DFT results

Calculations on Ge2CO2 (I-4m2) (-2% isotropic strain within the (001) plane) with HSE06@PBE yield a computed band gap of 2.85 eV.
Calculations on CdCuO2 (P-4m2) with DFT-PBEsol yield a calculated density of 7.358 g cm⁻³, a nearest-neighbor distance averaged over all atoms of 2.020 Å, a cell parameter a of 3.797 Å, a c of 3.256 Å and an average of the 4 shortest interatomic distances from the Cu site of 1.928 Å.